Simulation summary

When RbRhS2 [R-3m] is calculated with r2SCAN, the shear modulus (Hill average) is 39.35 GPa, the Young's modulus (Hill average) is 99.71 GPa, the elastic constant C11 is 149.8 GPa, the elastic constant C12 is 44.33 GPa and the elastic constant C13 is 41.97 GPa. We ran SevenNet-0 (machine-learned potential) on Cd2HgZnS4 [P1] and found that its shear modulus (Hill average) is 16.80 GPa, its Young's modulus (Hill average) is 45.65 GPa, its highest zone-centre vibration of the computed cell is 281.9 cm⁻¹, its energy relative to the Pm order with 62% unlike pairs is -0.456 meV/atom, its Poisson's ratio (Hill average) is 0.358 and its longitudinal speed of sound in a polycrystal is 3.841 km/s. When ordered Sr2Zn0.5Cd0.5Sn2OS6 [P-4] is calculated with r2SCAN, the shear modulus (Hill average) is 19.93 GPa, the Young's modulus (Hill average) is 51.83 GPa, the elastic constant C11 is 72.19 GPa, the elastic constant C12 is 33.97 GPa and the elastic constant C13 is 24.23 GPa. When CoPt12Pd3 [P4/mmm] is calculated with MACE-MPA-0 (machine-learned potential), the shear modulus (Hill average) is 65.34 GPa, the Young's modulus (Hill average) is 179.3 GPa, the elastic constant C11 is 289.9 GPa, the elastic constant C12 is 208.4 GPa, the elastic constant C13 is 205.3 GPa and the elastic constant C33 is 290.7 GPa. We ran PBEsol on ordered PbSe0.8Te0.2 [I4/m] and found that its shear modulus (Hill average) is 28.56 GPa, its Young's modulus (Hill average) is 72.27 GPa, its elastic constant C11 is 119.0 GPa, its elastic constant C12 is 26.54 GPa and its elastic constant C13 is 10.60 GPa. When Mo3Al [Fm-3m] is calculated with EAM (force field), the shear modulus (Hill average) is 75.12 GPa, the Young's modulus (Hill average) is 196.7 GPa, the elastic constant C11 is 271.9 GPa, the elastic constant C12 is 121.9 GPa, the elastic constant C44 is 75.20 GPa and the Poisson's ratio (Hill average) is 0.309. We ran PBEsol on In3AlNAs3 [P3m1] and found that its shear modulus (Hill average) is 27.69 GPa, its Young's modulus (Hill average) is 73.13 GPa, its elastic constant C11 is 103.0 GPa, its elastic constant C12 is 50.62 GPa, its elastic constant C13 is 43.28 GPa and its elastic constant C33 is 133.7 GPa. When Mg2Hg3ZnS6 [P3m1] is calculated with PET-OMat-S (machine-learned potential), the shear modulus (Hill average) is 18.53 GPa, the Young's modulus (Hill average) is 49.82 GPa, the elastic constant C11 is 77.25 GPa, the elastic constant C12 is 42.82 GPa, the elastic constant C13 is 37.31 GPa and the elastic constant C33 is 91.76 GPa.